Calculated properties

## 1T-ZrS2
r²SCAN+D4 results
net magnetic moment: 0.0 μB per atom

## orthorhombic CoBaN (Pnma), V_{N}^{0} defect
DFT (r2SCAN) results
change of the net moment by a vacancy: 0.06 μB

## (100) tetragonal GaTl3Te4 surface (I-42m)
r²SCAN+rVV10 results
surface energy: 0.3 J/m²

## tetragonal La5NaS8 (I-4), face: (0 0 1)
PET-OMat, on slabs that it relaxed and DFT didn't results
mean surface energy of the equilibrium shape, from slabs that a learned potential alone relaxed: 0.58 J/m²
share of the equilibrium shape on its main form of face, from slabs that a learned potential alone relaxed: 33 %
flatness of the equilibrium shape, from slabs that a learned potential alone relaxed: 1
elongation of the equilibrium shape, from slabs that a learned potential alone relaxed: 1.11
sphericity of the equilibrium shape, from slabs that a learned potential alone relaxed: 0.96
share of the equilibrium shape on {001}, from slabs that a learned potential alone relaxed: 4 %

## orthorhombic Ga2Fe2La2Sr4O13 (Cmmm)
r²SCAN+U results
computed band gap: 2.7 eV

## (001) orthorhombic Ta2MnCu3K6Se4S8 surface (Fddd)
DFT (r2SCAN) results
surface energy: 0.1 J/m²

## rhombohedral LiMg7GeV15O32 (R3)
r²SCAN+U results
formation energy: -2.6 eV per atom

## monoclinic TlGaS2 (C2/c)
DFT (r2SCAN) results
volume: 25 Å³ per atom

## tetragonal CuNiSc (I4mm)
DFT (r2SCAN) results
formation energy: -0.3 eV per atom

## K5In(CN2)3 (P1)
derived from HSE06, and from the study of self-trapping (r²SCAN+rVV10, with the carrier's self-interaction removed), with any spin-orbit correction results
computed band gap, with any spin-orbit shift, less the depth of the self-trapped hole's level: 1.82 eV

## Al31Bi2Sb15As16 (P1)
HSEsol results
computed band gap: 0.8 eV

## Li2Sr2ScAlN4 (P21)
DFT (r2SCAN) results
volume: 14 Å³ per atom

## (211) cubic NaBr surface (F-43m)
r²SCAN+rVV10 results
surface energy: 0.3 J/m²
measured: NaBr (Fm-3m): surface energy 0.178 J/m² ((001) face, extrapolated to 0 K, cleavage or contact angle)

## MgNi26Pd2In8Ga3N8 (Pm), (001) surface, no spin
DFT (r2SCAN) results
surface energy: 1.1 J/m²

## tetragonal In4SbAsP2 (I-42m)
r²SCAN+rVV10 results
volume: 28 Å³ per atom

## Cs3SeS4 (P1)
r²SCAN+rVV10 results
volume: 35 Å³ per atom

## (21-30) hexagonal ReHfCsN4 surface (P63)
r²SCAN+rVV10 results
remark: perhaps lowered by a distortion
surface energy: 1.2 J/m²

## monoclinic AuCu6O8 (P2/m)
DFT (r2SCAN) results
volume: 12 Å³ per atom

## rhombohedral PdSe (R3m)
DFT (r2SCAN) results
density: 7.96 g/cm³
energy above competing phases: 57 meV/atom
states at Fermi level: 0.44 per eV per atom
measured: PdSe (P42/m): density 7.8 g/cm³

## monoclinic HfLu2S5 (C2/m)
r²SCAN+D4 results
formation energy: -2.1 eV per atom

## tetragonal InCuPt2 (P4/mmm)
DFT (r2SCAN) results
volume: 15 Å³ per atom

## orthorhombic Ti2Ge3Si (Pmma)
DFT (r2SCAN) results
bulk modulus: 120 GPa

## Cs10ICl9 (P4/mmm)
evGW0 from r²SCAN results
least direct gap by evGW0: 6.71 eV

## rhombohedral YLuO2 (R-3m)
DFT (r2SCAN) results
net magnetic moment: 0.0 μB per atom